First-principles data

Calculations on tetragonal Zr$_{2}$Ru (P4/mmm) with r2SCAN meta-GGA yield a Ru-site V$_{zz}$ of -0.56 ×10²¹ V/m², a Ru-site field-gradient asymmetry parameter of 0.00, an abs(C$_{Q}$) for Ru of 6.27 MHz and a max. NQR freq. (Ru) of 1.88 MHz. Calculations on orthorhombic Cu$_{2}$NiTeO$_{6}$ (I2$_{1}$2$_{1}$2$_{1}$) with r²SCAN+U shifted to the HSE06 gap yield a refractive index at 589 nm for light polarized along a of 2.20, a RI at 589 nm (along b) of 2.20 and a n$_{c}$(589 nm) of 2.23. With r2SCAN meta-GGA, we obtain for 119Sn Mössbauer spectroscopy of hexagonal La$_{3}$NiPt$_{2}$Sn$_{3}$ (P$\bar{6}$2m) a Sn isomer shift δ (vs. CaSnO$_{3}$ or SnO$_{2}$) of 1.89 mm/s, a QS(Sn) of -0.74 mm/s, a Sn-site V$_{zz}$ of 8.40 ×10²¹ V/m² and a Sn-site field-gradient asymmetry parameter of 0.64. With r²SCAN+rVV10, we obtain for monoclinic Cs$_{3}$Pr$_{2}$PmSe$_{6}$ (C2/m) an energy separation between the two highest valence bands of 0.00 eV. With r²SCAN+U, we obtain for orthorhombic BaEr$_{2}$NiO$_{5}$ (Immm) an elastic modulus c$_{11}$ of 304 GPa, an elastic modulus c$_{12}$ of 54.7 GPa, an elastic modulus c$_{13}$ of 121 GPa, an elastic modulus c$_{22}$ of 298 GPa, an elastic modulus c$_{23}$ of 75.5 GPa and an elastic modulus c$_{33}$ of 264 GPa. With r2SCAN meta-GGA, we obtain for cubic Zr$_{4}$Pd$_{2}$N (Fd$\bar{3}$m) a density of states at the Fermi level of 0.64 per eV per atom. With r²SCAN+U, we obtain for hexagonal CaNiO$_{3}$ (P6$_{3}$mc) an electron DOS mass m$_{de}$ of 9.0 m_0, an effective density of states for electrons at room temperature of 6.8e+20 per cm³, an energy separation between the two lowest conduction bands of 0.00 eV, a hole effective mass of 1.7 m_0, a m$_{dh}$* of 1.7 m_0 and an effective valence band density of states (300 K) of 5.8e+19 per cm³. With r²SCAN+U, we obtain for monoclinic Fe$_{4}$O$_{5}$F$_{3}$ (Pc) a d$_{NN}$(Fe–O) of 1.85 Å and a d$_{NN}$(Fe–F) of 1.97 Å. With r2SCAN meta-GGA, we obtain for tetragonal La$_{2}$Ni$_{4}$InAs$_{3}$ (P$\bar{4}$m2) a mean Bader charge on lanthanum atoms of 1.54 e, a mean Bader charge on nickel atoms of -0.24 e, a mean Bader charge on indium atoms of 0.20 e and a mean Bader charge on arsenic atoms of -0.76 e. Calculations on orthorhombic Ta$_{7}$B$_{4}$C$_{4}$ (Immm) with r2SCAN meta-GGA yield an interband part of Im ε(ω) at a photon energy of 0.5 eV of 45, an interband part of Im ε(ω) at a photon energy of 0.75 eV of 32, an interband part of Im ε(ω) at a photon energy of 1 eV of 28, an interband part of Im ε(ω) at a photon energy of 1.25 eV of 24, an interband part of Im ε(ω) at a photon energy of 1.5 eV of 23 and an interband part of Im ε(ω) at a photon energy of 2 eV of 31. With r²SCAN+rVV10, we obtain for monoclinic Cs$_{3}$NdPm$_{2}$Te$_{6}$ (C2/m) an electron DOS mass m$_{de}$ of 1.2 m_0, an effective density of states for electrons at room temperature of 3.4e+19 per cm³, an energy separation between the two lowest conduction bands of 0.27 eV, a hole effective mass of 0.55 m_0, a m$_{dh}$* of 1.1 m_0 and an effective valence band density of states (300 K) of 2.9e+19 per cm³. Calculations on cubic LaPd$_{7}$O$_{12}$ (Im$\bar{3}$) with r2SCAN meta-GGA yield a net spin moment of 0.1 Bohr magnetons per atom.